{"formula": "LaF3 (0001)", "case": "ligand transfer F* + SiF2Cl2 → Cl* + SiF3Cl, which hands Cl to a top La atom (originally bonded to 9 F), 1.33 nm² supercell", "xc": "r2SCAN+rVV10", "remark": "other bonds change too", "Cl-La separation at the saddle point (bond formed in the reaction) [Å]": 2.91, "Si-F separation at the saddle point (bond formed in the reaction) [Å]": 1.64, "Si-Cl separation at the saddle point (bond broken in the reaction) [Å]": 2.34, "F-La separation at the saddle point (bond broken in the reaction) [Å]": 3.46, "lower bound on the imaginary frequency of the first-order saddle point [cm⁻¹]": 40}